{"compound": "tetragonal (P42/nmc) ZrO2 co-doped with 12.5 at.% La and 6.25 at.% Mo (cation basis)", "system": "relaxed lattice parameters and positions (zero stress), one Zr26La4Mo2O64 SQS, no configurational averaging", "method": "DFT (LDA)", "remark": "not checked against measurements; the tetragonal cell is distorted, and is tetragonal only on average", "mean optical permittivity": 5.67}
{"compound": "polar orthorhombic (Pca21) Hf0.5Zr0.5O2 with Se on 6.25% of the anion sites", "system": "relaxed lattice parameters and positions (zero stress), one Hf16Zr16O60Se4 SQS, no configurational averaging", "method": "DFT-HSE06", "remark": "not checked against measurements", "mean optical permittivity": 5.11}
{"compound": "monoclinic (P21/c) Hf0.5Zr0.5O2 with Al on 3.12% of the cation sites, Gd on 3.12% of the cation sites and compensating vacancies on 1.56% of the O sites", "system": "stress-free, one quasi-random Hf15Zr15AlGdO63 cell", "method": "DFT (LDA)", "remark": "not checked against measurements", "mean optical permittivity": 5.06}
{"compound": "Al,F-codoped polar orthorhombic Hf0.5Zr0.5O2 (Pca2₁) with Al on 6.25% of cation sites and F on 3.12% of anion sites", "system": "relaxed lattice parameters and positions (zero stress), one Hf15Zr15Al2O62F2 SQS, no configurational averaging", "method": "DFT (LDA)", "remark": "not checked against measurements", "mean optical permittivity": 5.15}
{"compound": "monoclinic (P21/c) HfO2 with Ba on 3.12% of the cation sites and Mo on 3.12% of the cation sites", "system": "stress-free, one quasi-random Hf30BaMoO64 cell", "method": "DFT-r2SCAN", "remark": "not checked against measurements", "mean optical permittivity": 4.71}
{"compound": "monoclinic (P21/c) ZrO2 with Se on 3.12% of the anion sites", "system": "stress-free, Zr32O62Se2 cell", "method": "DFT-PBEsol", "remark": "not checked against measurements", "mean optical permittivity": 5.70}
{"compound": "Ga-doped tetragonal (P42/nmc) ZrO2 with Ga on 12.5% of cation sites and compensating vacancies on 3.12% of O sites", "system": "epitaxial constraint: polar phase (111), biaxial strain 0%, orientation of lowest energy for this phase, 1 SQS, Zr28Ga4O62", "method": "DFT (LDA)", "remark": "not checked against measurements; the tetragonal cell is distorted, and is tetragonal only on average", "mean optical permittivity": 5.36}
{"compound": "Pr-substituted m-phase Hf0.5Zr0.5O2 (P21/c) with a Pr cation fraction of 12.5% and a compensating O-vacancy fraction of 3.12%", "system": "relaxed lattice parameters and positions (zero stress), one Hf14Zr14Pr4O62 SQS, no configurational averaging", "method": "DFT-PBEsol", "remark": "not checked against measurements", "mean optical permittivity": 5.02}
{"compound": "6.25 cat.% La + 6.25 cat.% Sc co-doped tetragonal ZrO2 (P42/nmc) with compensating O vacancies on 3.12% of O sites", "system": "relaxed lattice parameters and positions (zero stress), one Zr28La2Sc2O62 SQS, no configurational averaging", "method": "DFT-r2SCAN", "remark": "not checked against measurements; the tetragonal cell is distorted, and is tetragonal only on average; the cell is held, and may deform if free", "mean optical permittivity": 4.99}
{"compound": "3.12 cat.% Ga + 3.12 cat.% Sc co-doped tetragonal Hf0.5Zr0.5O2 (P42/nmc) with compensating O vacancies on 1.56% of O sites", "system": "relaxed lattice parameters and positions (zero stress), one Hf15Zr15GaScO63 SQS, no configurational averaging", "method": "r²SCAN+rVV10", "remark": "not checked against measurements; the tetragonal cell is distorted, and is tetragonal only on average", "mean optical permittivity": 4.87}
{"compound": "Y,Cl-codoped polar orthorhombic ZrO2 (Pca2₁) with Y on 3.12% of cation sites and Cl on 1.56% of anion sites", "system": "relaxed lattice parameters and positions (zero stress), one Zr31YO63Cl SQS, no configurational averaging", "method": "DFT-PBEsol", "remark": "not checked against measurements", "mean optical permittivity": 5.52}